AMSET without the carriers' screening of phonons (r2SCAN's bands fitted to HSE06's, with spin-orbit coupling) predicts that chalcopyrite CuAlS2 in I-42d has a p-type carrier mobility at 600 K computed with AMSET of 9 cm² V⁻¹ s⁻¹, a p-type PF_max (AMSET, 600 K) of 16.6 μW/(cm K²), a p-type Seebeck coefficient S (10¹⁹ cm⁻³, 600 K, AMSET) of 495 uV/K, a maximum p-type thermoelectric figure of merit at 600 K (assumed κ_L) of 0.56, a second-best-axis μ_p at 600 K computed with AMSET of 8 cm² V⁻¹ s⁻¹ and a hole POP scattering rate at 600 K (undoped crystal) of 129.5 per ps.
Boltzmann equation in r2SCAN predicts that trigonal Mg2ZnAs2 in P3m1 has a coherence fraction κ_C/(κ_P + κ_C) at 300 K from r2SCAN BTE calculations of 11.95 %, a ratio of maximum to minimum directional lattice thermal conductivity at 300 K from the Boltzmann transport equation with the r2SCAN functional of 1.73, a minimum over directions of the lattice thermal conductivity κ_l at 300 K from r2SCAN Boltzmann transport of 1.20 W m⁻¹ K⁻¹, a mean phonon Γ/ω at 300 K (r2SCAN BTE) of 4.11 % and a r2SCAN direction-averaged lattice thermal conductivity κ_L at 300 K of 1.78 W m⁻¹ K⁻¹.